First-principles data

With r2SCAN+rVV10, we obtain for Ag2HgGeTe2Se2 (C2) an elastic constant C11 of 42.6 GPa, an elastic constant C12 of 24.0 GPa, an elastic constant C13 of 20.6 GPa, an elastic constant C22 of 45.1 GPa, an elastic constant C23 of 31.6 GPa and an elastic constant C33 of 57.8 GPa. Calculations on Ca2Au3Zn6 (P-62m) with r²SCAN yield an elastic constant C11 of 97.1 GPa, an elastic constant C12 of 58.4 GPa, an elastic constant C13 of 58.3 GPa, an elastic constant C33 of 83.4 GPa and an elastic constant C44 of 22.4 GPa. With r2SCAN+U, we obtain for cubic NaWO3 an elastic constant C11 of 480 GPa, an elastic constant C12 of 82.3 GPa and an elastic constant C44 of 69.6 GPa. With r²SCAN, we obtain for Fr2KScF6 (Fm-3m) an elastic constant C11 of 69.7 GPa, an elastic constant C12 of 20.9 GPa and an elastic constant C44 of 15.3 GPa.